First-principles data

formula & method & result \\
\hline
Σ3 (110) twist grain boundary in Cu with C at interstitial site 1 & r2SCAN (our DFT code, on a learned potential's structure, mesh ang: 32) & average segregation energy per defect -0.6 eV; grain boundary energy 0.47 J m-2 \\
oxygen-substituted Σ5(310) grain boundary in molybdenum (roomy site) & r²SCAN & average segregation energy per defect -1.20 eV; excess volume per unit grain boundary area 0.829 Å \\
a Σ3 twist (110) grain boundary in Cu with O in hole 1 & r²SCAN & average segregation energy per defect -0.77 eV; grain boundary energy 0.37 J m-2; excess volume per unit grain boundary area 0.474 Å; specific resistance 0.616 fΩ m² \\
a Σ5(310) grain boundary in Mo with S in hole 1 and S in hole 3 & r2SCAN (our DFT code, on a learned potential's structure, coarse mesh) & average segregation energy per defect -2.41 eV \\
a (10-12) grain boundary in Ru with C in hole 3 & r2SCAN (our DFT code, on a learned potential's structure, mesh ang: 32) & average segregation energy per defect -0.0500 eV \\
Σ13(320) grain boundary in Mo (second structure) with C at interstitial site 2 & r²SCAN & average segregation energy per defect -2.61 eV; excess volume per unit grain boundary area 0.352 Å \\
sulfur-substituted Σ5(210) grain boundary in copper (roomy site) & r²SCAN & average segregation energy per defect -1.26 eV; grain boundary energy -0.406 J m-2; excess volume per unit grain boundary area 1.35 Å; specific resistance 0.849 fΩ m² \\
(11$\bar{2}$3) grain boundary in ruthenium with sulfur occupying interstice 2 and replacing the host atom at the compressed site & r²SCAN & average segregation energy per defect -1.73 eV; grain boundary energy -0.14 J m-2; excess volume per unit grain boundary area 1.11 Å; specific resistance 0.938 fΩ m² \\
Ru (20$\bar{2}$1) grain boundary with O at interstitial site 2 & r²SCAN & average segregation energy per defect -1.03 eV; grain boundary energy 0.32 J m-2; excess volume per unit grain boundary area 0.340 Å; specific resistance 0.621 fΩ m² \\
Σ9(221) GB in molybdenum containing a monovacancy at the large-volume site & r2SCAN (our DFT code, on a learned potential's structure, mesh ang: 32) & average segregation energy per defect -0.566 eV; grain boundary energy 3.644 J m-2 \\
Σ13(510) Mo grain boundary co-doped with C in interstitial position 1 and O on the open Mo site & r2SCAN (VASP, on a learned potential's structure, cutoff ev: 450, mesh ang: 32, semicore: True) & average segregation energy per defect -1.64 eV; grain boundary energy -0.11 J m-2 \\
chlorine-substituted Σ5(310) grain boundary in iridium (roomy site) & r2SCAN (our DFT code, on a learned potential's structure, mesh ang: 32) & average segregation energy per defect -2.65 eV \\